Calculated properties

orthorhombic Sc2AgZn [Cmcm] was studied in HSE06, where its calculated band gap equals 0.00 eV. Within PET-OMAD-S (machine-learned potential), hexagonal BaAu2 [P6/mmm] is found to have a lowest optical phonon at the zone centre (negative if imaginary) of 54.06 cm⁻¹. Within MACE-MPA-0 (machine-learned potential), monoclinic Cu2Al2SeS3 [C2] is found to have a bulk modulus of 74 GPa. rhombohedral GaB3N3P [R3m] was studied in evGW@r2SCAN, where its calculated smallest direct gap equals 2.799 eV.